Formula	Case	Theory	Remark	Result
bare m-HfO2(001) surface	etch step *HfF + HF(g) → *HfF-F + H (on 1 O), where F is shared with Hf (HF splitting its H-F bond; once the site has reacted with 1 HF), surface unit cell of 1.06 nm²	r2SCAN+rVV10	the surface is metastable, as it has a lower form	zero-point correction to the adsorption energy before reaction 0.07 eV; zero-point correction to the reaction energy (from the separated reactants to the product) 0.12 eV
otherwise clean In0.25Ga0.75N(10-10)	reaction NH3(g) + CH3* → NH2* + CH4(g) (exchange with a surface group; the molecule's H atom bonds to the surface group's C atom, and the rest of the molecule stays on the surface) at a surface Ga atom, a neighbouring N bears H, 1.39 nm² cell	r2SCAN+rVV10	one random arrangement of the alloy	zero-point correction to the adsorption energy before reaction 0.13 eV; zero-point correction to the reaction energy (from the separated reactants to the separated products) 0.00 eV
hydroxylated (101) face of α-cristobalite (SiO2) bearing 4.9 Q³ silanols per nm²	etch step (*O)SiF3 + HBr(g) → *OH + SiBrF3(g) (HBr breaking the last Si-O back bond; once the site has reacted with 2 HF), 1.63 nm² supercell	r2SCAN+rVV10	a proton is already shared or passed in the adsorbed state	zero-point correction to the adsorption energy before reaction 0.07 eV
chlorine-covered germanium (110) surface	reaction Si2H6(g) + Cl* → SiH3* + SiH3Cl(g) (exchange with a surface group; the two bonds swap partners) at a surface Ge atom, surface cell area 1.36 nm²	r2SCAN+rVV10	includes the strain of a crowded layer	zero-point correction to the adsorption energy before reaction 0.01 eV; zero-point correction to the reaction energy (from the separated reactants to the separated products) 0.05 eV